{"compound": "rutile titanium(IV) oxide", "space_group": "P42/mnm", "system": "(001) slab, slab thickness = 4.4 Å", "method": "PBE+U", "electron affinity (EA) [eV]": 3.44, "observed": "TiO2 (rutile, P42/mnm): electron affinity = 4 eV (single crystal, vacuum-reduced n-type, derived using Au work function 4.9 eV, Au Schottky barrier height)"}
{"compound": "Pb3Sn2S2Se3", "space_group": "R-3m", "system": "(11-20) slab, slab thickness = 6.4 Å", "method": "DFT (PBE)", "electron affinity (EA) [eV]": 3.96}
{"compound": "AlBAs2", "space_group": "R3m", "system": "(11-20) slab, slab thickness = 5.5 Å", "method": "HSE06 hybrid DFT", "electron affinity (EA) [eV]": 3.63}
{"compound": "HfGeO4 (hafnium germanate)", "space_group": "I-4m2", "system": "(100) slab, slab thickness = 7.7 Å", "method": "WC", "electron affinity (EA) [eV]": 3.94}